Formula	Space group	Case	Functional	Remark	E_form [eV]
Sc3Pd12Sb	P4/mmm	neutral V_Pd center (site 1 of 5), 32-atom cell, chemical potentials of the pure elements	GGA-PBEsol	-	2.0
Hg3Zn2Se5	Cm	neutral Hg-on-Se antisite (site 4 of 5), 30-atom cell, from the pure elements	r2SCAN meta-GGA	-	1.6
Pt5SiBi	P4/mmm	neutral Pt vacancy (11-fold site), 28-atom cell, from the pure elements	r2SCAN meta-GGA	-	0.8
LaYRh4Si4	P4/mmm	neutral V_Y center, 40-atom cell, chemical potentials of the pure elements	HSE06 hybrid DFT	doubtful: it includes the strain energy of another functional's geometry	4.8
Cd3Hg3Se2Te4	P1	neutral V_Cd center (site 2 of 3), 24-atom cell, chemical potentials of the pure elements	r²SCAN+rVV10+SOC	doubtful: it includes the strain energy of another functional's geometry	2.3
MgPb2S2Se	I4/mmm	neutral Pb_i center, 30-atom cell, chemical potentials of the pure elements	BEEF-vdW	doubtful: it includes the strain energy of another functional's geometry	2.9
ordered ZnSe0.75Te0.25	Amm2	neutral V_Zn center (next to 3 Se and 1 Te), 32-atom cell, chemical potentials of the pure elements	PET-OMat-S (machine-learned potential)	-	2.5
HfPt5Al	P4/mmm	neutral Pt_Hf center, 28-atom cell, chemical potentials of the pure elements	r²SCAN+SOC	doubtful: it includes the strain energy of another functional's geometry	5.4
MgLaSn6	P4/mmm	neutral V_La center, 32-atom cell, chemical potentials of the pure elements	SevenNet-0 (machine-learned potential)	-	2.8
ordered GaTe0.5Se0.5	P3m1	neutral V_Se center (site 3 of 3), 36-atom cell, chemical potentials of the pure elements	PET-OMat-S+D3(BJ) (machine-learned potential)	-	3.0
ZrPt6Al	P4/mmm	neutral Zr_Pt center (next to 4 Al and 8 Pt), 32-atom cell, chemical potentials of the pure elements	HSE06 hybrid DFT	doubtful: it includes the strain energy of another functional's geometry	-1.5
Hf5ZrN5	C2/m	neutral V_N center (site 1 of 3), 33-atom cell, chemical potentials of the pure elements	HSE06 hybrid DFT	doubtful: it includes the strain energy of another functional's geometry	3.5
Ti3GaN2	P63/mmc	neutral B_i center, 48-atom cell, chemical potentials of the pure elements	r²SCAN+rVV10	-	1.3
SrBiO3	R3	neutral V_Sr center (site 2 of 2), 30-atom cell, chemical potentials of the pure elements	optB88-vdW	doubtful: it includes the strain energy of another functional's geometry	8.3
Y3Ru2Al9	Immm	neutral V_Ru center, 28-atom cell, chemical potentials of the pure elements	vdW-DF-cx	doubtful: it includes the strain energy of another functional's geometry	2.2
Ta3NbP4	Imm2	neutral Nb vacancy, 32-atom cell, from the pure elements	rMS-RPBEl	doubtful: it includes the strain energy of another functional's geometry	4.8
Sb3AsS6	-	neutral As-on-Sb antisite (3-fold site) in a sheet, 40-atom cell, from the pure elements	GGA-PBEsol	-	0.3
La2AgIn3	P3m1	neutral In_Ag center, 36-atom cell, chemical potentials of the pure elements	GGA-PBEsol	-	-0.2
Cs2SrMnBr6	P-3m1	neutral Li_i center, 30-atom cell, chemical potentials of the pure elements	HSE06 hybrid DFT	doubtful: it includes the strain energy of another functional's geometry	0.7
Cs2PdH2	I4/mmm	neutral V_Cs center, 25-atom cell, chemical potentials of the pure elements	GGA-PBEsol	-	1.7
Sc2S	P4/nmm	neutral V_Sc center (5-fold site), supercell of 24 atoms, under sulfur-rich conditions	GGA-PBEsol	-	0.0
Pb2STe	P-1	neutral Te-on-Pb antisite (next to 2 S and 4 Te), 32-atom cell, from the pure elements	GGA-PBEsol	-	1.4
K3CuC4N4	R3c	neutral K_i center, 48-atom cell, chemical potentials of the pure elements	SevenNet-0 (machine-learned potential)	-	-0.6
Mg2CdHgTe4	Amm2	neutral Mg vacancy, 32-atom cell, from the pure elements	GGA-PBEsol	doubtful	3.5